Computed values

formula	space group	case	theory	result
SnGe6Se3S2Te2	Imm2	at a pressure of 4 GPa	PBEsol	V/N 21.6 Å3/atom
cubic lead scandium niobate	Fm-3m	-	PBEsol	formation energy per atom -2.38 eV per atom